Formula & Case & Method & Remark & In 1s binding energy shift in the initial-state approximation, relative to the In mean in the pristine film [eV] & Initial-state In 1s core-level binding energy shift relative to the same atom in the defect-free structure [eV] \\
\hline
amorphous In-Zn-O with In:Zn = 1:1 & In atom (bonded to 6 O; 2.92 Å from the defect) at interstitial H (charge -1; as H on metal; nearest metals Zn at 1.6 Å, Zn at 1.6 Å, In at 2.9 Å, In at 2.9 Å and In at 3.2 Å) & r²SCAN & not checked against measurements; a learned potential made the glass; usually not the lowest form at this charge; includes a lasting rearrangement of the glass; without the cell's charged background, about 0.2 eV higher per unit of positive charge; with the core hole its sign may differ & 0.16 & -0.06 \\
amorphous In-Zn oxide (In:Zn = 5:1) & In atom (bonded to 5 O; 3.35 Å from the defect) at interstitial H (charge -1; as H on metal; nearest metals In at 1.8 Å, In at 2.1 Å, In at 2.8 Å, In at 3.1 Å and In at 3.2 Å) & r²SCAN & not checked against measurements; a learned potential made the glass; usually not the lowest form at this charge; without the cell's charged background, about 0.2 eV higher per unit of positive charge; with the core hole its sign may differ & -0.25 & -0.03 \\
amorphous In-Ga-Zn-O (In:Ga:Zn = 1:3:6) & In atom (with a share of the trapped electrons; neighbours O at 2.12, 2.42 and 2.55 Å; H at 1.90 Å; nearest metal Ga at 2.74 Å; 1.69 Å from the defect) at an O vacancy with one H 2.4 Å away (charge -1; as H on metal; the missing O was bonded to 2 In, 1 Ga and 1 Zn; the metals nearest to the vacant site are In at 1.7 Å, Ga at 1.9 Å, Zn at 2.3 Å, In at 2.6 Å and Zn at 3.4 Å) & r²SCAN & not checked against measurements; a learned potential made the glass; it may ionize in a larger cell; metals trap two of the electrons, and in HSE06 such forms are almost never as stable as charge +1; without the cell's charged background, about 0.2 eV higher per unit of positive charge; with the core hole its sign may differ & 0.22 & -0.23 \\
amorphous In-Ga-O with In:Ga = 2:1 & In atom (bonded to 6 O; 3.92 Å from the defect) at an O vacancy holding two H (charge 0; as two H on metals; the missing O was bonded to 2 In and 2 Ga; nearest metals In at 1.9 Å, Ga at 2.1 Å, In at 2.1 Å, Ga at 2.9 Å and Ga at 3.4 Å) & r²SCAN & not checked against measurements; a learned potential made the glass; includes a lasting rearrangement of the glass; with the core hole its sign may differ & -0.46 & -0.04 \\
amorphous In-Zn-O with In:Zn = 2:1 & In atom (bonded to 5 O; 3.40 Å from the defect) at interstitial H (charge +1; as a hydroxyl; nearest metals In at 2.7 Å, In at 2.8 Å, Zn at 2.8 Å, In at 2.9 Å and In at 3.1 Å) & r²SCAN & not checked against measurements; a learned potential made the glass; without the cell's charged background, about 0.2 eV higher per unit of positive charge; with the core hole its sign may differ & 0.34 & 0.10 \\
amorphous In-Ga-O with In:Ga = 1:1 & In atom (bonded to 6 O; to 5 O without the defect; 2.67 Å from the defect) at interstitial H (charge +1; as a hydroxyl; nearest metals Ga at 2.5 Å, In at 2.7 Å, In at 2.7 Å, Ga at 2.8 Å and In at 3.1 Å) & r²SCAN & not checked against measurements; a learned potential made the glass; without the cell's charged background, about 0.2 eV higher per unit of positive charge; with the core hole its sign may differ & 0.41 & 0.00 \\
non-crystalline InGaZnO4 formed by cooling at 3 kelvin per picosecond & In atom (bonded to 5 O; 2.90 Å from the defect) at an O vacancy (charge +2; the missing O was bonded to 1 Ga and 2 Zn; nearest metals Zn at 2.1 Å, Ga at 2.1 Å, Zn at 2.9 Å, In at 2.9 Å and Ga at 3.1 Å) & r²SCAN & not checked against measurements; a learned potential made the glass; includes a lasting rearrangement of the glass; without the cell's charged background, about 0.2 eV higher per unit of positive charge; with the core hole its sign may differ & -0.24 & -0.28 \\
In2O3 with an amorphous structure & In atom (bonded to 6 O; to 5 O without the defect; 2.54 Å from the defect) at interstitial H (charge -1; as a hydroxyl; nearest metals In at 2.4 Å, In at 2.5 Å, In at 2.7 Å, In at 2.9 Å and In at 2.9 Å) & r²SCAN & not checked against measurements; a learned potential made the glass; it may ionize in a larger cell; metals trap two of the electrons, and in HSE06 such forms are almost never as stable as charge +1; includes a lasting rearrangement of the glass; without the cell's charged background, about 0.2 eV higher per unit of positive charge; with the core hole its sign may differ & 0.35 & 0.04 \\
amorphous In-Ga-Zn oxide (In:Ga:Zn = 4:1:1) & In atom (bonded to 5 O; to 6 O without the defect; 2.41 Å from the defect) at an O vacancy (charge 0; the missing O was bonded to 2 In, 1 Ga and 1 Zn; nearest metals Zn at 1.7 Å, Ga at 2.0 Å, In at 2.4 Å, In at 2.6 Å and Ga at 3.2 Å) & r²SCAN & not checked against measurements; a learned potential made the glass; with the core hole its sign may differ & 0.48 & 0.42 \\
amorphous In-Ga oxide (In:Ga = 3:1) & In atom (bonded to 6 O; 3.61 Å from the defect) at interstitial H (charge -1; as a hydroxyl; nearest metals Ga at 2.3 Å, In at 2.4 Å, Ga at 2.6 Å, In at 2.6 Å and In at 3.4 Å) & r²SCAN & not checked against measurements; a learned potential made the glass; it may ionize in a larger cell; metals trap two of the electrons, and in HSE06 such forms are almost never as stable as charge +1; without the cell's charged background, about 0.2 eV higher per unit of positive charge; with the core hole its sign may differ & -0.65 & -0.33 \\
amorphous In-Ga-Zn-O (In:Ga:Zn = 5:1:3) & In atom (bonded to 5 O and 1 H; to 5 O without the defect; 1.96 Å from the defect) at interstitial H (charge -1; as H on metal; nearest metals In at 2.0 Å, In at 2.0 Å, Zn at 2.6 Å, Zn at 3.0 Å and Ga at 3.2 Å) & r²SCAN & not checked against measurements; a learned potential made the glass; usually not the lowest form at this charge; without the cell's charged background, about 0.2 eV higher per unit of positive charge; with the core hole its sign may differ & -0.20 & -0.07 \\
amorphous In-Ga-Zn-O (In:Ga:Zn = 3:1:1) & In atom (bonded to 5 O; to 6 O without the defect; 2.60 Å from the defect) at an O vacancy holding one H (charge +1; as H on metal; the missing O was bonded to 2 In and 1 Ga; nearest metals Ga at 1.8 Å, In at 2.1 Å, In at 2.6 Å, In at 3.2 Å and In at 3.7 Å) & r²SCAN & not checked against measurements; a learned potential made the glass; without the cell's charged background, about 0.2 eV higher per unit of positive charge; with the core hole its sign may differ & 0.51 & 0.21 \\
amorphous In-Ga-Zn-O (In:Ga:Zn = 1:2:1) & In atom (bonded to 6 O; 3.38 Å from the defect) at an O vacancy with two H 2.2 and 4.7 Å away (charge +2; as one H on metal and a hydroxyl; the missing O was bonded to 2 In, 1 Ga and 1 Zn; the metals nearest to the vacant site are Zn at 2.0 Å, Ga at 2.1 Å, In at 2.5 Å, In at 2.9 Å and Ga at 3.2 Å) & r²SCAN & not checked against measurements; a learned potential made the glass; without the cell's charged background, about 0.2 eV higher per unit of positive charge; with the core hole its sign may differ & -0.20 & 0.12 \\
amorphous In-Ga-O with In:Ga = 1:2 & In atom (bonded to 5 O; to 6 O without the defect; 2.72 Å from the defect) at an O vacancy (charge 0; the missing O was bonded to 1 In and 3 Ga; nearest metals Ga at 1.6 Å, Ga at 1.7 Å, Ga at 2.3 Å, In at 2.7 Å and Ga at 3.2 Å) & r²SCAN & not checked against measurements; a learned potential made the glass; with the core hole its sign may differ & 0.06 & -0.02 \\
amorphous In-Zn oxide (In:Zn = 1:2) & In atom (with a share of the trapped electrons; neighbours O at 2.09, 2.09, 2.10 and 2.20 Å; nearest metal In at 2.79 Å; 5.31 Å from the defect) at interstitial H (charge -1; as a hydroxyl; nearest metals Zn at 2.3 Å, Zn at 2.4 Å, In at 2.8 Å, Zn at 3.0 Å and In at 3.0 Å) & r²SCAN & not checked against measurements; a learned potential made the glass; it may ionize in a larger cell; metals trap two of the electrons, and in HSE06 such forms are almost never as stable as charge +1; without the cell's charged background, about 0.2 eV higher per unit of positive charge; with the core hole its sign may differ & 0.24 & 0.06 \\
amorphous In-Ga-Zn-O (In:Ga:Zn = 3:1:2) & In atom (bonded to 6 O; 2.75 Å from the defect) at an O vacancy holding two H (charge +2; as one H on metal and a hydroxyl; the missing O was bonded to 1 In and 2 Zn; nearest metals Zn at 1.9 Å, Zn at 2.0 Å, In at 2.1 Å, In at 3.3 Å and Ga at 3.4 Å) & r²SCAN & not checked against measurements; a learned potential made the glass; without the cell's charged background, about 0.2 eV higher per unit of positive charge; with the core hole its sign may differ & -0.05 & 0.23 \\